Calculated properties

compound, case, method, remark, result
interstitial oxygen in amorphous Ga2O3, "site where the 0 charge state forms a peroxide anion, each O coordinated to two Ga, at 1.95 and 1.97 Å for one O and 1.91 and 2.03 Å for the other", r²SCAN, "a learned potential made the glass; not checked against measurements, and a related check on crystals missed; a single hole may be bound too weakly; one site in one model", E_CBM - E(−1/0) 1.40 eV; E_CBM - E(−2/−1) 1.49 eV; E(−1/0) - E_VBM 1.01 eV; E(−2/−1) - E_VBM 0.92 eV
reduced-density amorphous InGaZnO4 (ρ = 4.75 g cm⁻³), "Zn atom (bonded to 4 O; 3.40 Å from the defect) at an O vacancy (charge 0; the missing O was bonded to 3 In; nearest metals In at 1.7 Å, In at 1.9 Å, In at 2.0 Å, Zn at 3.1 Å and Zn at 3.4 Å)", r²SCAN, such values missed their lab check; a learned potential made the glass, ⁶⁷Zn quadrupole coupling C_Q (eQV_zz/h) -40.4 MHz; EFG asymmetry parameter η 0.64